La2Pd3AgGe4 (P-4m2), neutral Ge-on-Pd antisite (5-fold site), 30-atom cell by DFT (PBEsol) => density of states N(E) averaged over approximately E$_{F}$ ± 0.4 eV 0.438 states/eV per atom
SnPb$_{3}$S$_{4}$ (P2$_{1}$/m) by hybrid DFT (HSE06) => formation energy from the elements -0.52 eV atom⁻¹
Co$_{2}$NbTe$_{3}$ (P2$_{1}$/m), neutral point defect Co$_{\mathrm{i}}$, supercell size: 24 atoms, reference: pure elements by DFT (r2SCAN) (remark: doubtful: it includes the strain energy of another functional's geometry) => defect formation enthalpy ΔH$_{f}$ 0.45 eV
Pt$_{5}$MoV$_{4}$ (P4/mmm), (110)-oriented surface, film thickness 5.7 Å by hybrid DFT (HSE06) => density of states N(E) averaged over approximately E$_{F}$ ± 0.2 eV 0.813 states/eV per atom
SnTiS$_{3}$Se, neutral point defect Sn$_{\mathrm{Ti}}$ (next to 4 S and 2 Se) in a sheet, supercell size: 36 atoms, reference: pure elements by r²SCAN+rVV10 (remark: doubtful: it includes the strain energy of another functional's geometry) => defect formation enthalpy ΔH$_{f}$ 3.06 eV
InIr$_{2}$O$_{6}$ (P$\bar{3}$1m), neutral point defect He$_{\mathrm{i}}$, supercell size: 27 atoms, reference: pure elements by DFT (PBEsol) (remark: doubtful) => defect formation enthalpy ΔH$_{f}$ 1.16 eV
Pb$_{3}$Mg$_{4}$Ba$_{4}$Ge (I4mm) by rSCAN (remark: doubtful: it includes the strain energy of another functional's geometry) => formation energy from the elements -0.63 eV atom⁻¹
scheelite-type VLuO$_{4}$, (101)-oriented surface, film thickness 4.5 Å by WC => ionisation energy 6.85 eV